Computed values

- HF/TFA (280 °C, 15000 Pa): B3LYP-D3(BJ) (remark: the pressure is the additive's, beside 1,000 Pa of HF) helper's saddle energy on nitride -0.45 eV, helper's saddle energy on oxide 0.26 eV
- HF in the presence of O=C(O)C(F)(F)C(F)(F)F at 15000 Pa and 120 °C: B3LYP-D3(BJ) (remark: the pressure is the additive's, beside 1,000 Pa of HF) helper's saddle energy on nitride -0.48 eV